Calculated properties

With RPBE, we obtain for the (110) surface of Mn2FeSi (F-43m) a NH3 adsorption energy using the revised PBE functional of Hammer, Hansen and Nørskov of -0.45 eV.